Relaxed structures from a DFT study of these cases:
- H2O adsorbed on a full inhibitor layer of methanethiol (bound by MeSH + OH* → CH3S* + H2O; 3.3 per nm²) on amorphous HfO2 with 6.7 OH per nm²
- the reaction CH3S* + H2O → MeSH + OH* at a full inhibitor layer of methanethiol (bound by MeSH + OH* → CH3S* + H2O; 3.3 per nm²) on amorphous HfO2 with 6.7 OH per nm²

They can include metastable forms and reference structures, such as a clean host or a free molecule. Learned potentials proposed many of the starting structures, and made any amorphous part.

A slab (C4H24Hf28O60S4), relaxed in r2SCAN+rVV10 with the first 49 atoms held:
120
Lattice="11.0452 0 0 -0.3012 10.8186 0 0 0 30" pbc="T T F"
H 3.936 6.808 6
O 4.147 7.473 6.655
H 0.503 1.544 7.021
H 2.618 3.776 7.005
O 1.034 0.885 7.479
O 1.971 3.436 7.627
H 6.892 8.544 7.691
O 1.544 9.102 7.87
O 9.528 8.735 8.066
Hf 3.057 7.979 8.209
H 4.377 10.627 8.22
O 2.018 6.307 8.3
O 4.565 9.685 8.312
O 6.901 8.257 8.61
Hf -0.088 9.996 8.559
O 10.165 4.413 8.75
Hf 2.333 1.742 8.914
O 4.261 1.958 8.916
Hf 1.026 4.792 8.981
H 6.879 6.044 8.958
O 9.872 0.572 9.287
O 6.962 5.309 9.578
O 7.571 2.533 9.751
Hf 8.725 8.243 9.782
O 1.72 0.124 9.932
Hf 5.617 9.168 10.042
O 1.548 3.061 10.13
Hf 8.717 4.309 10.109
O 3.958 7.954 10.117
Hf 5.618 2.347 10.356
O 9.403 6.454 10.389
O 10.53 9.066 10.431
O 5.564 0.263 10.567
Hf 8.797 1.012 10.78
O 7.66 9.826 10.836
O 0.983 5.385 10.872
O 5.046 4.194 10.951
O 6.887 7.56 10.973
O 9.74 2.813 11.216
Hf 6.206 5.764 11.69
O 1.466 8.172 11.661
Hf 0.733 10.249 11.7
Hf -0.152 6.857 11.828
Hf 0.517 3.438 11.92
O 7.726 4.499 11.956
O 4.279 2.079 12.061
O 6.846 1.814 12.203
Hf 3.387 7.977 12.179
O 5.192 9.052 12.168
O 9.986 0.188 12.245
O 1.024 1.502 12.358
O 4.196 6.15 12.373
O 10.277 5.037 12.601
O 2.82 10.193 12.594
Hf 5.117 0.312 12.701
Hf 7.376 8.703 12.734
Hf 4.022 3.949 12.804
O 9.398 8.121 12.79
O 2.048 4.14 13.162
O 6.82 6.856 13.402
O 6.661 10.438 13.523
Hf 7.428 3.157 13.585
O 5.78 4.337 13.661
O 0.443 9.906 13.708
O 0.39 6.856 13.902
Hf 10.788 1.074 13.983
O -0.027 3.153 14.221
O 8.857 1.787 14.264
O 3.029 8.092 14.269
O 3.78 2.781 14.553
Hf 10.27 5.134 14.585
O 4.422 0.219 14.674
Hf 10.143 8.62 14.739
O 8.278 4.749 14.808
Hf 2.24 10.119 14.752
O 7.898 8.705 14.908
Hf 7.896 0.222 15.135
O 1.542 1.185 15.087
O 6.509 1.883 15.064
Hf 1.919 3.333 15.114
H 4.869 7.477 15.095
H 5.548 4.064 15.343
Hf 7.513 6.655 15.282
O 9.591 10.534 15.329
O 3.263 5.305 15.386
Hf 1.859 6.845 15.404
O 9.521 6.838 15.6
O 0.795 5.022 15.849
O 5.452 7.099 15.781
O 0.901 8.63 15.836
Hf 4.715 1.797 16.072
O 5.396 3.885 16.308
O 2.885 2.877 16.92
Hf 4.5 5.622 16.917
O 2.918 7.063 17.211
S 3.119 10.446 17.198
S 6.918 0.249 17.441
H 7.612 3.757 17.381
H 5.834 8.785 17.489
H 1.263 0.646 17.595
H 2.981 7.933 17.632
H 2.499 2.473 17.701
S 7.045 6.071 17.772
C 7.907 4.506 18.113
H 8.981 4.682 18.067
C 1.952 0.04 18.186
C 6.384 9.422 18.177
O 4.911 2.162 18.344
H 7.351 8.979 18.405
H 1.14 9.939 18.468
H 1.913 4.846 18.584
H 5.743 1.805 18.686
H 4.79 3.097 18.681
H 2.263 0.569 19.088
H 7.64 4.179 19.117
H 5.809 9.539 19.093
S 4.244 5.017 19.347
C 2.45 4.687 19.518
H 2.3 3.66 19.852
H 2.049 5.361 20.273

A slab (C4H24Hf28O60S4), relaxed in r2SCAN+rVV10 with the first 49 atoms held:
120
Lattice="11.0452 0 0 -0.3012 10.8186 0 0 0 30" pbc="T T F"
H 3.936 6.808 6
O 4.147 7.473 6.655
H 0.503 1.544 7.021
H 2.618 3.776 7.005
O 1.034 0.885 7.479
O 1.971 3.436 7.627
H 6.892 8.544 7.691
O 1.544 9.102 7.87
O 9.528 8.735 8.066
Hf 3.057 7.979 8.209
H 4.377 10.627 8.22
O 2.018 6.307 8.3
O 4.565 9.685 8.312
O 6.901 8.257 8.61
Hf -0.088 9.996 8.559
O 10.165 4.413 8.75
Hf 2.333 1.742 8.914
O 4.261 1.958 8.916
Hf 1.026 4.792 8.981
H 6.879 6.044 8.958
O 9.872 0.572 9.287
O 6.962 5.309 9.578
O 7.571 2.533 9.751
Hf 8.725 8.243 9.782
O 1.72 0.124 9.932
Hf 5.617 9.168 10.042
O 1.548 3.061 10.13
Hf 8.717 4.309 10.109
O 3.958 7.954 10.117
Hf 5.618 2.347 10.356
O 9.403 6.454 10.389
O 10.53 9.066 10.431
O 5.564 0.263 10.567
Hf 8.797 1.012 10.78
O 7.66 9.826 10.836
O 0.983 5.385 10.872
O 5.046 4.194 10.951
O 6.887 7.56 10.973
O 9.74 2.813 11.216
Hf 6.206 5.764 11.69
O 1.466 8.172 11.661
Hf 0.733 10.249 11.7
Hf -0.152 6.857 11.828
Hf 0.517 3.438 11.92
O 7.726 4.499 11.956
O 4.279 2.079 12.061
O 6.846 1.814 12.203
Hf 3.387 7.977 12.179
O 5.192 9.052 12.168
O 9.989 0.19 12.243
O 1.025 1.505 12.359
O 4.198 6.15 12.374
O 10.279 5.038 12.605
O 2.821 10.195 12.593
Hf 5.121 0.31 12.697
Hf 7.376 8.701 12.735
Hf 4.02 3.949 12.801
O 9.398 8.123 12.788
O 2.046 4.136 13.164
O 6.826 6.851 13.402
O 6.663 10.437 13.522
Hf 7.434 3.157 13.582
O 5.781 4.33 13.658
O 0.444 9.908 13.706
O 0.387 6.864 13.906
Hf 10.793 1.077 13.984
O -0.026 3.156 14.233
O 8.861 1.788 14.259
O 3.019 8.094 14.263
O 3.776 2.783 14.553
Hf 10.27 5.141 14.59
O 4.427 0.222 14.668
Hf 10.14 8.619 14.737
Hf 2.24 10.128 14.747
O 8.275 4.749 14.813
O 7.895 8.703 14.908
Hf 7.902 0.221 15.134
O 1.549 1.187 15.088
O 6.518 1.877 15.071
Hf 1.918 3.347 15.122
H 4.867 7.467 15.088
H 5.568 4.072 15.323
Hf 7.504 6.652 15.288
O 9.594 10.534 15.322
O 3.249 5.301 15.371
Hf 1.855 6.863 15.419
O 9.516 6.841 15.605
O 5.447 7.077 15.768
O 0.897 8.642 15.838
O 0.796 5.036 15.851
Hf 4.719 1.802 16.056
O 5.41 3.89 16.287
O 2.916 2.887 16.918
Hf 4.466 5.594 16.903
O 2.992 7.158 17.173
S 3.149 10.443 17.189
H 7.583 3.758 17.411
H 3.11 8.085 17.445
S 7.011 0.216 17.472
H 5.942 8.749 17.454
H 1.317 0.66 17.626
H 2.559 2.646 17.777
S 7.006 6.07 17.786
H 8.934 4.682 18.134
C 2 0.037 18.204
C 7.859 4.506 18.151
C 6.488 9.369 18.16
O 5.005 2.118 18.314
H 7.456 8.924 18.376
H 1.184 9.936 18.477
H 5.833 1.706 18.609
H 4.893 3.011 18.728
H 2.329 0.555 19.105
H 7.565 4.175 19.147
H 5.911 9.457 19.078
S 3.824 4.776 19.2
H 5.342 6.444 20.128
H 3.644 6.984 20.151
C 4.313 6.138 20.31
H 4.212 5.796 21.339

A slab (C4H22Hf28O59S4), relaxed in r2SCAN+rVV10 with the first 49 atoms held:
117
Lattice="11.0452 0 0 -0.3012 10.8186 0 0 0 30" pbc="T T F"
H 3.936 6.808 6
O 4.147 7.473 6.655
H 0.503 1.544 7.021
H 2.618 3.776 7.005
O 1.034 0.885 7.479
O 1.971 3.436 7.627
H 6.892 8.544 7.691
O 1.544 9.102 7.87
O 9.528 8.735 8.066
Hf 3.057 7.979 8.209
H 4.377 10.627 8.22
O 2.018 6.307 8.3
O 4.565 9.685 8.312
O 6.901 8.257 8.61
Hf -0.088 9.996 8.559
O 10.165 4.413 8.75
Hf 2.333 1.742 8.914
O 4.261 1.958 8.916
Hf 1.026 4.792 8.981
H 6.879 6.044 8.958
O 9.872 0.572 9.287
O 6.962 5.309 9.578
O 7.571 2.533 9.751
Hf 8.725 8.243 9.782
O 1.72 0.124 9.932
Hf 5.617 9.168 10.042
O 1.548 3.061 10.13
Hf 8.717 4.309 10.109
O 3.958 7.954 10.117
Hf 5.618 2.347 10.356
O 9.403 6.454 10.389
O 10.53 9.066 10.431
O 5.564 0.263 10.567
Hf 8.797 1.012 10.78
O 7.66 9.826 10.836
O 0.983 5.385 10.872
O 5.046 4.194 10.951
O 6.887 7.56 10.973
O 9.74 2.813 11.216
Hf 6.206 5.764 11.69
O 1.466 8.172 11.661
Hf 0.733 10.249 11.7
Hf -0.152 6.857 11.828
Hf 0.517 3.438 11.92
O 7.726 4.499 11.956
O 4.279 2.079 12.061
O 6.846 1.814 12.203
Hf 3.387 7.977 12.179
O 5.192 9.052 12.168
O 9.969 0.188 12.258
O 1.006 1.499 12.357
O 4.179 6.152 12.36
O 10.28 5.032 12.612
O 2.803 10.185 12.59
Hf 5.132 0.316 12.68
Hf 7.379 8.715 12.736
Hf 4.024 3.962 12.8
O 9.397 8.117 12.798
O 2.04 4.133 13.184
O 6.826 6.869 13.394
O 6.66 10.449 13.541
Hf 7.38 3.186 13.598
O 5.775 4.395 13.61
O 0.424 9.891 13.71
O 0.398 6.846 13.909
Hf 10.777 1.07 13.991
O 8.839 1.795 14.278
O -0.025 3.14 14.262
O 3.035 8.064 14.265
O 3.797 2.779 14.533
O 4.421 0.164 14.641
Hf 10.279 5.123 14.596
Hf 10.131 8.61 14.745
Hf 2.226 10.09 14.738
O 8.277 4.735 14.834
O 7.895 8.703 14.914
O 6.466 1.936 15.049
O 1.574 1.157 15.052
Hf 1.934 3.317 15.143
H 4.874 7.497 15.136
Hf 7.879 0.256 15.154
Hf 7.501 6.657 15.267
O 9.572 10.535 15.346
O 3.285 5.211 15.435
Hf 1.879 6.832 15.416
O 9.517 6.829 15.601
O 5.461 7.075 15.79
O 0.909 8.598 15.836
O 0.816 5.025 15.861
Hf 4.632 1.714 15.997
H 6.313 3.597 16.805
O 2.865 2.656 16.922
O 5.35 3.612 16.855
Hf 4.508 5.548 16.924
O 3.04 7.112 17.158
S 3.113 10.405 17.207
S 6.747 0.507 17.413
H 8.285 4.048 17.497
H 3.164 8.033 17.455
H 1.326 0.71 17.616
H 2.977 3.208 17.733
H 5.838 8.997 17.695
S 7.001 6.095 17.761
C 1.614 10.794 18.161
C 7.966 4.666 18.339
C 6.294 9.756 18.326
H 1.043 9.876 18.285
H 7.282 9.431 18.644
H 8.85 5.033 18.857
H 1.413 5.71 18.923
H 7.357 4.077 19.023
H 2.204 0.377 19.131
S 3.627 4.73 19.13
H 5.665 9.928 19.196
C 2.203 5.731 19.672
H 2.506 6.762 19.846
H 1.837 5.302 20.603

A slab (C3H20Hf28O60S3), relaxed in r2SCAN+rVV10 with the first 49 atoms held:
114
Lattice="11.0452 0 0 -0.3012 10.8186 0 0 0 30" pbc="T T F"
H 3.936 6.808 6
O 4.147 7.473 6.655
H 0.503 1.544 7.021
H 2.618 3.776 7.005
O 1.034 0.885 7.479
O 1.971 3.436 7.627
H 6.892 8.544 7.691
O 1.544 9.102 7.87
O 9.528 8.735 8.066
Hf 3.057 7.979 8.209
H 4.377 10.627 8.22
O 2.018 6.307 8.3
O 4.565 9.685 8.312
O 6.901 8.257 8.61
Hf -0.088 9.996 8.559
O 10.165 4.413 8.75
Hf 2.333 1.742 8.914
O 4.261 1.958 8.916
Hf 1.026 4.792 8.981
H 6.879 6.044 8.958
O 9.872 0.572 9.287
O 6.962 5.309 9.578
O 7.571 2.533 9.751
Hf 8.725 8.243 9.782
O 1.72 0.124 9.932
Hf 5.617 9.168 10.042
O 1.548 3.061 10.13
Hf 8.717 4.309 10.109
O 3.958 7.954 10.117
Hf 5.618 2.347 10.356
O 9.403 6.454 10.389
O 10.53 9.066 10.431
O 5.564 0.263 10.567
Hf 8.797 1.012 10.78
O 7.66 9.826 10.836
O 0.983 5.385 10.872
O 5.046 4.194 10.951
O 6.887 7.56 10.973
O 9.74 2.813 11.216
Hf 6.206 5.764 11.69
O 1.466 8.172 11.661
Hf 0.733 10.249 11.7
Hf -0.152 6.857 11.828
Hf 0.517 3.438 11.92
O 7.726 4.499 11.956
O 4.279 2.079 12.061
O 6.846 1.814 12.203
Hf 3.387 7.977 12.179
O 5.192 9.052 12.168
O 9.891 0.207 12.321
O 0.958 1.469 12.368
O 4.232 6.161 12.383
O 10.276 5.03 12.607
O 2.803 10.187 12.558
Hf 5.073 0.293 12.681
Hf 7.378 8.704 12.743
O 9.408 8.117 12.812
Hf 4.045 3.941 12.855
O 2.046 4.019 13.14
O 6.865 6.838 13.387
Hf 7.508 3.256 13.474
O 6.637 10.447 13.544
O 5.861 4.298 13.596
O 0.433 9.905 13.717
O 0.423 6.827 13.904
Hf 10.735 1.069 14.036
O 10.95 3.118 14.24
O 3.025 8.098 14.24
O 8.65 1.723 14.41
O 3.897 2.69 14.511
O 4.4 0.189 14.645
Hf 10.324 5.121 14.605
O 8.32 4.707 14.822
Hf 10.181 8.571 14.772
Hf 2.236 10.082 14.753
H 4.901 6.791 14.852
O 7.879 8.661 14.943
O 1.566 1.186 15.1
Hf 2.021 3.3 15.132
O 3.297 5.219 15.057
Hf 7.89 0.031 15.205
Hf 7.496 6.565 15.297
Hf 1.949 6.782 15.389
O 9.637 10.479 15.415
O 5.42 6.58 15.642
O 9.536 6.801 15.622
O 0.865 4.986 15.829
O 0.95 8.571 15.835
Hf 4.646 1.666 16.154
O 6.51 0.859 16.255
O 5.816 3.471 16.287
O 3.213 3.224 16.817
H 6.634 3.367 16.783
Hf 4.419 4.997 16.779
O 2.983 6.62 17.181
S 3.065 10.422 17.236
H 8.415 4.111 17.627
H 1.537 1.084 17.794
S 6.896 6.018 17.757
H 3.028 7.174 17.965
H 0.801 10.186 17.97
C 1.875 0.113 18.15
O 5.103 1.908 18.41
C 8.055 4.779 18.413
H 4.855 2.791 18.822
H 8.913 5.285 18.85
H 4.803 1.2 18.987
H 2.099 0.162 19.214
H 2.418 3.208 19.175
H 7.546 4.201 19.184
H 1.88 4.889 19.194
S 4.3 4.741 19.324
C 2.587 4.183 19.629
H 2.427 4.132 20.705
